DFT results

Task: estimate the HISS result for O interstitial in low-density amorphous InGaZnO4 (5.24 g/cm³) (site with a peroxide configuration at q = 0, O–Ga = 1.93 Å and O–In = 2.28 Å on one O, O–Zn = 1.96 Å and O–In = 2.22 Å on the other) (remark: a learned potential made the glass; not checked against measurements, and a related check on crystals missed; a single hole may be bound too weakly; one site in one model; a lower form of another sort isn't counted).
Answer: acceptor level (0/-) below E_c 0.98 eV, double acceptor level (-/2-) below E_c 1.54 eV, acceptor level (0/-) above E_v 2.31 eV and double acceptor level (-/2-) above E_v 1.74 eV

Q: What does PBE0-D3(BJ)//ωB97X-D3(BJ) give for gaseous GaH(OH)2 (name: hydridodihydroxogallium) (remark: not checked against measurements)?
A: The vertical ionization potential is 11.02 eV, the adiabatic ionisation potential (AIP) is 10.35 eV, the electron affinity E(optimized neutral) − E(optimized anion) is 0.29 eV and the vertical photodetachment energy of the anion is 1.33 eV.

Q: What does r²SCAN-D4//PBE0-D3(BJ) give for the gas-phase reaction BH2(OtBu) → BH2 + OtBu (remark: not checked against measurements)?
A: The bond strength as the dissociation enthalpy at T = 298 K is 557.7 kJ/mol.

Task: estimate the optB88-vdW//rev-vdW-DF2 result for adsorbed Al(CH3CH(CH2)CH3)(CH3) on the Al-terminated (110) facet of Al3Ta (remark: the same calculation in rev-vdW-DF2 missed its lab check).
Answer: reaction energy of formation from solid aluminum, gaseous CH4 and gaseous H2 2.34 eV

Q: What does r²SCAN + spin-orbit coupling give for cubic La3PbC (space group No. 221) (r2SCAN-relaxed structure)?
A: The ρ₀λ figure of merit in the constant-mean-free-path approximation is 25.8 ×10⁻¹⁶ Ω m².

Task: estimate the RPBE//r²SCAN+rVV10 result for the etch step (*Si)2(*SiH)SiCl + H2O(g) → (*Si)2SiCl(OH) + *SiH2 (H2O breaking the Si-Si dimer bond) on H-terminated Si(100)-(2×1) (one H per dimer atom) (1.18 nm² surface cell) (remark: r2SCAN+rVV10 missed its lab check on barriers).
Answer: activation barrier relative to the adsorbed reactants 1.62 eV, ΔE‡ measured from the separated reactants 1.69 eV, backward barrier 1.82 eV and overall activation barrier ΔE‡ (largest uphill difference between any state and a subsequent one) 1.69 eV

Task: estimate the harmonic transition-state theory on r²SCAN+rVV10//rev-vdW-DF2 result for the reaction Ta(N(CH3)2)5(NH)* → Ta(N(CH3)2)5* + NH* on N-terminated ε-TaN(10-11) (remark: the same calculation in rev-vdW-DF2 missed its lab check on barriers).
Answer: log10 of the rate constant of the forward reaction in s⁻¹ at 200 °C 8.1, log10 of the rate constant of the forward reaction in s⁻¹ at 300 °C 8.9, log10 of the rate constant of the forward reaction in s⁻¹ at 400 °C 9.5 and lg(k_rev/s⁻¹) at 300 °C, site-normalised, unit coverages 2.1

Task: estimate the r2SCAN result for an O atom (bonded to 2 Ga and 1 Zn at 1.86 to 1.94 Å) in amorphous Ga-Zn oxide (Ga:Zn = 5:1) (defect-free, quenched sample 2) (remark: such values missed their lab check; a learned potential made the glass).
Answer: ¹⁷O quadrupole coupling constant (C_Q) 5.63 MHz and EFG asymmetry parameter η 0.60

Q: What does PBE0-D3(BJ)/SMD//B3LYP-D4 give for the aqueous oxidation of the Si-Si bond of SiH3-SiH3 (a cluster model of silicon) by H2O2 with F⁻ (multi-step oxidation pathway, 3 extra explicit waters, 1 mol L⁻¹ pre-associated etchant) (remark: this method missed its lab check; the change with temperature is unreliable)?
A: The log10 of the Eyring rate constant per bond (s⁻¹) at 80 °C and 1 M preassociated etchant is -1.8.

Task: estimate the r2SCAN result for an O atom (bonded to 2 Ga and 1 Zn at 1.82 to 2.05 Å) in amorphous In-Ga-Zn oxide (In:Ga:Zn = 1:2:1) (defect-free, quenched sample 3) (remark: such values missed their lab check; a learned potential made the glass).
Answer: ¹⁷O quadrupole coupling constant (C_Q) 4.84 MHz and EFG asymmetry parameter η 0.84

Q: What does PBEsol on HSE06 geometries give for the N-vacancy pair (N_{O}–V_{O}) in monoclinic Ga2O3 (charge +2, spin 1/2, on the O site with 4 Ga at a mean 2.01 Å and the O site with 3 Ga at a mean 1.87 Å, about C1 symmetry, nucleus: Ga with 3 O at 1.84 to 1.87 Å and 1 N at 1.89 Å, 1.89 Å from the atom with the most spin) (remark: the isotropic part lacks core polarization)?
A: The A_iso(⁶⁹Ga) is -111 MHz and the b(⁶⁹Ga) (axial hf term, A∥ = a + 2b) is 2.77 MHz.

Task: estimate the one-shot HSE06 on r²SCAN+rVV10 orbitals and geometries result for a freestanding HfO2 membrane with (101) faces and 8 cation layers, derived from the polar oIII polymorph (Pca2_1) (c as the polar axis, biaxial strain of +3%, no adsorbates) (remark: not checked against measurements).
Answer: bulk energy change from the unstrained monoclinic (P21/c) phase to the parent crystal at the slab's strain 133.7 meV per cation

Task: estimate the HSE06//r²SCAN+rVV10 result for the reaction OH(surface) + HF(g) → F(surface) + H2O(g) on α-cristobalite SiO2(101) with a single-silanol density of 4.9 nm⁻², after 4.9 nm⁻² of OH were swapped for F (1.63 nm² surface cell) (remark: not checked against measurements).
Answer: mean reaction energy between zero coverage and this coverage -0.36 eV and mean energy change of the reaction on going from 3.7 nm⁻² to this coverage -0.34 eV

Task: estimate the r²SCAN ΔSCF on HSE06 geometries result for the mean line of the regular O atoms inside the amorphous HfO2 in a stack of HfO2/SiO2 gate stack on Si0.75Ge0.25(001) biaxially strained to Si (remark: one small model of the interface; the alloy is an ordered stand-in; includes this model's interface dipole).
Answer: O 1s core-level shift (CLS) from the average BE inside the amorphous SiO2 covering the channel's upper face -1.39 eV

Q: What does r²SCAN+rVV10 with HSE06 band edges give for In-site Ba (Ba_{In}) in InAs (remark: this method missed its lab check)?
A: The most positive stable charge state is 1 e and the lowest charge state that is stable is 0.00 e.

Task: estimate the r2SCAN result for an O atom (bonded to 3 Ga; 2.66 Å from the defect) at interstitial H (charge -1; as H on metal; nearest metals Ga at 1.6 Å, Ga at 2.2 Å, Ga at 3.2 Å, Ga at 3.3 Å and In at 3.4 Å) in amorphous In-Ga-Zn-O (In:Ga:Zn = 1:4:1) (remark: such values missed their lab check; a learned potential made the glass; usually not the lowest form at this charge; includes a lasting rearrangement of the glass).
Answer: ¹⁷O quadrupole coupling constant (C_Q) -4.48 MHz and EFG asymmetry parameter η 0.71

Q: What does PBEsol (partly with r²SCAN force constants) + T-matrix and Boltzmann transport give for Mo in an interstitial position (Mo_{i}) in AlN (electrically neutral, 1x10^20 defects/cc) (remark: the same calculation in r2SCAN missed its lab check; from a small supercell, whose images affect the defect strongly)?
A: The mean phonon relaxation rate due to defect scattering at 2 THz is 2.2 ns⁻¹, the mean phonon relaxation rate due to defect scattering at 3 THz is 13 ns⁻¹, the mean phonon relaxation rate due to defect scattering at 4 THz is 47 ns⁻¹, the mean phonon relaxation rate due to defect scattering at 6 THz is 180 ns⁻¹, the mean phonon relaxation rate due to defect scattering at 8 THz is 180 ns⁻¹ and the mean phonon relaxation rate due to defect scattering at 12 THz is 210 ns⁻¹.

Q: What does ωB97M-V//r²SCAN+rVV10 give for the reaction N-H* + GeCl4 → N-GeCl3* + HCl on amorphous Si3N4 with 4.3 NH2 and 4.3 NH per nm² (1.16 nm² cell) (remark: r2SCAN+rVV10 missed its lab check on barriers; includes a surface proton's move; its edge-sharing tetrahedra may be unusually reactive; one patch of a glass that a learned potential made; the slab has a lower form)?
A: The activation energy from the adsorbed state is 0.85 eV.

Q: What does HISS give for oxygen vacancy (V_O) close to the interface between amorphous HfO2 and amorphous InGaZn4O7 (at a depth of 4.3 Å in amorphous HfO2 from interface 2, 4-fold coordinated by Hf) (remark: one site in one model; shallow levels aren't counted; a lower structure may be missing)?
A: The q for E_VBM ≤ E_F ≤ E_CBM in a-InGaZn4O7 is 2 e.

Task: estimate the r²SCAN+rVV10//rev-vdW-DF2 result for SiF4 on the Si-terminated (111) surface of C54-phase TiSi2 (remark: the same calculation in rev-vdW-DF2 missed its lab check on binding energies).
Answer: ΔG_ads (harmonic approximation, 200 °C, 10 Pa) 0.84 eV, ΔG_ads (harmonic approximation, 300 °C, 10 Pa) 1.05 eV and ΔG_ads (harmonic approximation, 400 °C, 10 Pa) 1.26 eV

Task: estimate the HSE06 on r²SCAN+rVV10 geometries result for wurtzite AlN alloyed with Mg and Hf at 16.7% and 16.7% of the cation sites, respectively (relaxed lattice parameters and positions (zero stress), one Al32Mg8Hf8N48 SQS, no configurational averaging) (remark: this method missed its lab check).
Answer: theoretical band gap (counting any defect levels) 3.47 eV

Q: What does r2SCAN give for interstitial O in alpha-Al2O3 (space group R-3c) (charge 0, C2 symmetry)?
A: The bond length r(O–O) in the defect center is 1.462 Å and the total magnetic moment (spin contribution) is 0 μB.

Task: estimate the scalar-relativistic CCSD(T) result for an isolated pair of neutral Co and La atoms (lowest electronic state found, spin-unrestricted) (remark: unlike r2SCAN's).
Answer: N_α − N_β at R = 0.6 Å 2

Q: What does rev-vdW-DF2//r²SCAN+rVV10 give for the reaction Hthd → thd* + H* (by O-H scission, with the H going to the surface's N; Hthd = 2,2,6,6-tetramethyl-3,5-heptanedione (enol)) on clean TiN(100) surface (1.78 nm² supercell) (remark: not checked against measurements)?
A: The reaction energy with the products still adsorbed, referenced to the separated reactants is -1.64 eV.

Q: What does PBE0-D3(BJ) on r²SCAN+rVV10 geometries give for one He atom in a-Zr2Al2O7 (guest in the most stable position of one cell, its centre 2.54 Å from the nearest atom of the empty glass, nearest guest–host pair He–O at 2.57 Å) (remark: not checked against measurements; a learned potential made the glass)?
A: The insertion energy (from the gas phase, negative when bound) is 0.16 eV.

Q: What does r²SCAN ΔSCF on r²SCAN+rVV10 geometries give for an F atom (bonded to 3 Co of the surface; one of 2 alike) of reacted XeF2 (split into Xe (with no bond to the surface) and 2 × F (on Co)) on bare Co(0001) (coverage 1.19 per nm²) (remark: its lab check passed, but had no case like this; other products may be lower)?
A: The E_B(F 1s) (E_F = 0, calibrated to one experimental line) is 683.78 eV.

Q: What does PBEsol ΔSCF on r²SCAN+rVV10 geometries give for a C atom (in C2H5Ga; bonded to 2 H, C and Ga) of reacted GaEt3 (split into C2H5Ga (on Ru) and 2 × C2H5 (on Ru)) on pristine ruthenium (0001) substrate (at a coverage of 0.99/nm²) (remark: not checked against measurements; other products may be lower)?
A: The core-level C 1s binding-energy shift (relative to C bonded to 2 H, C and Ga in gaseous GaEt3, after adding the adsorbate-free surface's work function) is -0.55 eV.

Q: What does RPBE//rev-vdW-DF2 give for the surface step BHOC(CH3)(CHC(CH3)(O))* → BOC(CH3)(CHC(CH3)(O))* + H* on the Cu(111) surface?
A: The activation energy from the adsorbed reactant is 0.18 eV.

Task: estimate the r²SCAN on an unrelaxed geometry taken from a crystal result for gaseous Cr(C6H6)2 (from the crystal with space group Pa-3, 4 formula units per primitive cell).
Answer: energy of the S = 1 state relative to the S = 0 state 146 kJ/mol and energy of the S = 2 state relative to the S = 0 state 383 kJ/mol

Q: What does DD-PBE0 give for interstitial O in non-crystalline Ga-Zn oxide of metal ratio Ga:Zn = 1:1 (site with a peroxide configuration at q = 0, one O bonded to two Zn (1.96, 1.98 Å), the other to Ga (1.91 Å) and Zn (2.17 Å)) (remark: a learned potential made the glass; not checked against measurements, and a related check on crystals missed; one site in one model)?
A: The transition level (0/2-) below E_c is 1.83 eV and the transition level (0/2-) above E_v is 2.60 eV.

Q: What does B2GP-PLYP-D3(BJ)//ωB97X-D3(BJ) give for the removal of CO from gaseous IrF(CO) to leave IrF (remark: not checked against measurements; includes a large, rough spin-orbit shift)?
A: The BDE(0 K) is 2.96 eV.

Q: What does RPBE on rescaled r²SCAN geometries give for a freestanding 1.06 nm thick membrane with (110) surface orientation, made of cubic IrAl (space group No. 221) (5-layer slab) (remark: not checked against measurements)?
A: The E − E_bulk per atom at 0 K is 0.274 eV atom⁻¹ and the excess energy per unit nominal surface area at 0 K is 1.69 J m-2.